Calculations on ordered SnSe$_{1.25}$S$_{0.75}$ [Cm] with LDA yield a harmonic average of the effective mass of holes over crystal directions of 1.091 m_0.
With PBE+D3(BJ), we obtain for a Sb$_{\mathrm{S}}$ center (next to 3 Ga) in ordered In$_{0.5}$Ga$_{0.5}$S [R3m] (doped with 25% antimony) a cell length a of 3.734 Å, a c-axis lattice parameter of 24.93 Å, a doped-site bond distance d$_{avg}$, averaged over the 3 nearest neighbours of 2.746 Å and a relative variation of the volume per atom of 6.164 %.
Calculations on Ba$_{2}$BiSbO$_{4}$Cl$_{2}$ [Amm2] with WC yield a G$_{VRH}$ of 21.99 GPa, a modulus of elasticity (Hill average) of 57.08 GPa, a highest zone-center phonon frequency of the computed cell of 557.9 cm⁻¹, a Voigt-Reuss-Hill Poisson ratio ν$_{VRH}$ of 0.298, a longitudinal wave velocity of the polycrystalline aggregate of 3.620 km s⁻¹ and a transverse sound velocity v$_{t}$ of the polycrystalline aggregate of 1.943 km s⁻¹.
Calculations on the (10$\bar{1}$0) surface plane of InGaS$_{3}$ [R32] (7.3 Å slab) with HSE06@PBE yield an electron affinity (EA) of 4.66 eV.
With PBE, we obtain for Al substituting for Si (site 2 of 2) in SnSi5C6 [P31m] (1 in 15) a calculated maximum bandgap in the neighbourhood of the Fermi energy of 2.456 eV and a calculated HOMO-LUMO gap of 0.000 eV.
With PET-OMat-S (machine-learned potential), we obtain for a neutral In vacancy in In3GaN4 [P-43m] (32-atom cell, from the pure elements) a defect formation energy of 5.84 eV.
With vdW-DF, we obtain for Cd6Te5Se [Cm] an electron effective mass of 0.04 m_0.
Calculations on YSc2AlO6 [R3] with LDA (remark: doubtful) yield a harmonic average of the effective mass of holes over crystal directions of 2.262 m_0.
Calculations on a Pd$_{\mathrm{Ni}}$ center (site 1 of 3) in Co$_{2}$PtNi$_{3}$Si$_{6}$ [Pm] (doped with 8.33% palladium) with PBE yield a cell length a of 5.685 Å, a lattice parameter b of 3.301 Å, a c-axis lattice parameter of 7.838 Å, a doped-site bond distance d$_{avg}$, averaged over the 11 nearest neighbours of 2.672 Å and a relative variation of the volume per atom of 0.974 %.
With r2SCAN, we obtain for the (10$\bar{1}$0) surface plane of CoNi$_{2}$Al$_{3}$ [P$\bar{3}$m1] (14.0 Å slab) a work function φ of 4.46 eV.
With PBEsol, we obtain for a V$_{\mathrm{Si}}$[0] center (site 1 of 2) in ordered Ge$_{1.5}$Si$_{1.5}$N$_{4}$ [C2] (28 atoms/cell) a total spin magnetic moment of the cell of 4.001 μ_B.
With LDA, we obtain for a (001) thin film of HfTa$_{2}$Ge$_{2}$Si$_{4}$ (slab thickness of about 13 Å, indexed in the ordered cell, Si atoms nearest the surface replaced with Ti) an electronic DOS in a window of about ±0.2 eV centered on the Fermi energy of 0.968 states/eV per atom.
With PBEsol, we obtain for a Ga$_{\mathrm{P}}$[0] center (next to 1 Al and 3 Ga) in ordered Ga$_{0.5}$Al$_{0.5}$P [R3m] (28-atom supercell, elemental reference states) (remark: doubtful: it includes the strain energy of another functional's geometry) a defect formation energy of 2.95 eV.
Calculations on a V$_{\mathrm{Y}}$[0] center (site 2 of 3) in Y$_{3}$Sc$_{4}$InN$_{8}$ [Pmmm] (32-atom supercell, elemental reference states) with PBEsol yield a defect formation energy of 9.30 eV.
Calculations on the (0001) surface plane of WMo$_{2}$ [P$\bar{3}$m1] (8.2 Å slab) with PBEsol yield a γ$_{surf}$ of 3.49 J/m2.
Calculations on a free-standing 2D crystal of rhombohedral tungsten(IV) sulfide (1 ML) with PET-MAD-S 1.6+D3(BJ) (machine-learned potential) yield a formation energy from the elements of -0.92 eV atom⁻¹.